Computed values

With r2SCAN, we obtain for Mo on Al's site in Al8SbAs7 [F-43m] (an ordered alloy, on the 16e site with 3 As + 1 Sb neighbours at a mean 2.49 Å) a nearest-neighbour Mo–As distance, charge state +1 of 2.49 Å, a Mo dopant offset from the lattice site at q = +1 of 0.10 Å, a nearest-neighbour Mo–As distance, charge state 0 of 2.51 Å and a Mo dopant offset from the lattice site at q = 0 of 0.20 Å.

With LDA on r2SCAN+rVV10 geometries, we obtain for a free-standing (101) film of 8 cation layers cut from polar orthorhombic (Pca21) ZrO2 (polar axis c, with 3 H2O taken up on each face per 37 Å² cell) (remark: not checked against measurements; includes the effect of the field from its faces' net charge; it may have no barrier to the lower form; only metastable) a slab energy in excess of the bulk crystal and free H$_2$O at 0 K, divided by the total area of both surfaces of -0.322 J m⁻² and a formation energy relative to monoclinic P21/c bulk and gas-phase H$_2$O at 0 K of -53.0 meV per cation.

With LDA on r2SCAN+rVV10 geometries, we obtain for a ferroelectric Pca2_1 ZrO$_2$(001) film sandwiched between Mo(110) electrodes under short-circuit conditions (8 cation planes thick, bcc Mo strained to fit the film, abrupt single-domain model, polarization counted from cubic fluorite, with 1/2 F added for each outermost cation at its top interface, polarized toward the top interface) (remark: the same calculation in HSE06 missed its lab check) a conduction-band offset from the electrode Fermi level (P away from the interface) of 1.14 eV, a Φ$_n$ (P pointing toward the interface) of 1.28 eV, a hole Schottky barrier height with polarization pointing away from the interface of 2.66 eV and a Φ$_p$ (P pointing toward the interface) of 2.52 eV.

With HSE06 ΔSCF, we obtain for an O atom (bonded to 2 Al at 1.71 to 1.75 Å and 1 In at 2.16 Å; 2.9 Å from the defect's centre; 0.9 Å into the amorphous In3GaZn2O8 from the interface) at an O vacancy (charge +2; 1.2 Å into the amorphous Al2O3 from the interface) in a stack of amorphous In$_3$GaZn$_2$O$_8$ capped with amorphous Al$_2$O$_3$ (remark: atoms' shifts narrowly missed their lab check; one small model of the interface; includes a wider rearrangement of the stack) a XPS binding-energy shift of O 1s from the same atom's defect-free value of 0.72 eV.

Calculations on interstitial Cl in a non-crystalline In-Ga-Zn mixed oxide (In:Ga:Zn = 3:1:1 by moles of metal) (averaged over sites) with HSE06 + transition-state theory with r2SCAN prefactors (remark: a learned potential made the glass; not checked against measurements; a lower hop is often missed; one hop doesn't show how mobile it is) yield a log10 of the Cl jump frequency per second via the lowest-barrier path, q = -1, at 100 °C of -0.9, a log10 of the Cl jump frequency per second via the lowest-barrier path, q = -1, at 250 °C of 3.0 and a log10 of the Cl jump frequency per second via the lowest-barrier path, q = -1, at 400 °C of 5.2.

Calculations on the SnSSe/HfSe$_2$ heterobilayer, SnSSe top layer (Se-Sn-S from below) offset by 5/6 of the cell's long diagonal from AbC CaB stacking (lateral sites named A, B, C from below, anions in upper case, cations in lower case, layers strained to a common in-plane lattice, AbC AbC at 1/3) with r2SCAN+rVV10 (remark: not checked against measurements) yield an E$_{rel}$ (reference: AbC AbC stacking) of 50.61 meV per unit cell, an interlayer spacing d (between the facing atomic planes) of 3.536 Å and a potential step ΔV (upper minus lower vacuum) of -266.6 mV.

Calculations on the reaction B-O + H2 → B-H + H-O of one molecule with one B-O bond in borosilicate glass (BSG) with 4 B atoms per 15 Si atoms (Si$_{30}$B$_8$O$_{72}$ cell) (one scissile bond (1.37 Å, chosen for a low TS), attacked B center bound to 3 O, leaving-group O to 1 B and 1 Si at 125° to the scissile bond) with transition-state theory on r2SCAN+rVV10 (remark: not checked against measurements; the glass is a bond-switching model; the attacked bond doesn't fully break; no tunnelling or back reaction) yield a log10 of the pre-exponential factor in s⁻¹ at 25 °C, including the zero-point contribution of 10.0, a log10 rate coefficient (s⁻¹, molecule already at the bond, 400 °C) of -4.2, a base-10 logarithm of the per-bond reaction rate in s⁻¹ under equilibrium with the gas phase (p = 1 bar, T = 400 °C) of -7.8, a log10 of the pre-exponential factor in s⁻¹ at 400 °C, including the zero-point contribution of 10.1, a log10 rate coefficient (s⁻¹, molecule already at the bond, 900 °C) of 1.7 and a base-10 logarithm of the per-bond reaction rate in s⁻¹ under equilibrium with the gas phase (p = 1 bar, T = 900 °C) of -1.7.

Calculations on an In atom (bonded to 5 O; to 6 O without the defect; 2.45 Å from the defect) at an O vacancy holding one H (charge -1; as H on metal; the missing O was bonded to 1 In, 1 Ga and 2 Zn; nearest metals Zn at 1.8 Å, Zn at 1.9 Å, Ga at 2.1 Å, In at 2.4 Å and In at 3.4 Å) in amorphous In-Ga-Zn oxide (In:Ga:Zn = 2:3:1) with r2SCAN (remark: not checked against measurements; a learned potential made the glass; metals trap two of the electrons, and in HSE06 such forms are almost never as stable as charge +1; without the cell's charged background, about 0.2 eV higher per unit of positive charge; with the core hole its sign may differ) yield an In 1s XPS binding energy shift (initial-state approximation) referenced to the mean of all In sites in the defect-free film of 0.18 eV and an In 1s BE shift (initial state only, same atom, defective minus pristine) of -0.29 eV.

Calculations on a vacancy on the N sublattice of c-BN (q = +3) with PBEsol (partly with r2SCAN force constants) + T-matrix (remark: not checked against measurements; the defect's scattering is probably a little low; a charged defect's resonance can depend on the cell's size; a lower structure may have been missed; this charge state may not be the stable one) yield a lowest resonance frequency of phonon scattering from scattering phase shifts, sharp and broad resonances alike of 18 THz.

With r2SCAN+rVV10//rev-vdW-DF2, we obtain for the reaction MoCp2Cl2* → MoCp2Cl* + Cl* on Mo(110) precovered with 9.1 NH per nm² (1.75 nm² cell) (remark: the same calculation in rev-vdW-DF2 missed its lab check on clean surfaces' barriers; the layer has a lower arrangement that the search missed; the layer rearranges into a higher form than its reference, and a lower one may exist; any barrier to entering the layer is left out) an apparent activation energy relative to the gas-phase reactant of -1.90 eV.

With r2SCAN, we obtain for an In atom (with a share of the trapped electrons; neighbours O at 2.08, 2.10 and 2.12 Å; nearest metal Zn at 2.56 Å; 5.11 Å from the defect) at interstitial H (charge -1; as a hydroxyl; nearest metals Zn at 2.6 Å, Zn at 2.7 Å, In at 2.7 Å, Ga at 3.0 Å and Zn at 3.2 Å) in amorphous phase of In-Ga-Zn-O with 2:1:2 cation stoichiometry (remark: a learned potential made the glass; it may ionize in a larger cell; metals trap two of the electrons, and in HSE06 such forms are almost never as stable as charge +1; includes a lasting rearrangement of the glass) a sphere-projected s population difference for the same atom (defective minus defect-free) of 0.15.

With LDA, we obtain for antipolar orthorhombic (Pbca) ZrO2 with S on 6.25% of the anion sites (fully relaxed Zr$_{32}$O$_{60}$S$_4$ supercell) (remark: not checked against measurements) a smallest of the three pseudocubic lattice parameters of 5.032 Å, an intermediate axis length of the pseudocubic unit cell of 5.078 Å and a maximum pseudocubic lattice parameter of 5.291 Å.